formula & symmetry & functional & result \\
\hline
Cu2 Ga1 La1 & P6_3/mmc & DFT (r2SCAN) & net moment 0.06 μB/atom \\
Ag1 Ba2 Pd3 Sb4 & P-4m2 & r²SCAN+rVV10 & elastic constant (C11) 113 GPa; elastic constant (C12) 51.2 GPa; elastic constant (C13) 64.1 GPa; elastic constant (C33) 112 GPa; elastic constant (C44) 31.7 GPa; elastic constant (C66) 27.1 GPa \\
Ba1 N1 Nb1 O2 & P4/mmm & DFT (r2SCAN) & energy above hull 88 meV/atom; cohesive energy 6.25 eV/atom; density 6.60 g/cm³ \\
C8H8ClN3S & P-1 & r²SCAN+rVV10 & electrons per atom (filled shells, C 2p) 2.7; band centre from the valence band top (filled shells, C 2p) -5.30 eV; electrons per atom (filled shells, H 1s) 0.6; band centre from the valence band top (filled shells, H 1s) -6.90 eV; electrons per atom (filled shells, N 2p) 3.6; band centre from the valence band top (filled shells, N 2p) -5.77 eV \\